{"formula": "TiZrSiGe", "sg": "Pm", "case": "at a pressure of 3 GPa", "xc": "PBEsol", "electronic density of states near the Fermi level (within about 0.2 eV) [states/eV per atom]": 0.263}
{"formula": "CuBa2S3", "sg": "P-6", "xc": "PBEsol+D3(BJ)", "electronic density of states near the Fermi level (within about 0.2 eV) [states/eV per atom]": 0.803, "spin polarization near the Fermi level [%]": -21.19, "maximum site-projected spin moment [Bohr magnetons]": 0.244}